Computed values

r²SCAN predicts that a neutral Ru-on-Ni antisite in BaNiRuGe2 (space group I-4m2) (25-atom cell, from the pure elements) has an energy of formation of 0.19 eV. GGA-PBEsol predicts that V(C)× in hexagonal Zr4AlC2Sb (space group P-6m2, no. 187) (vs. pure elements, 32 atoms/cell) has an energy of formation of 2.95 eV.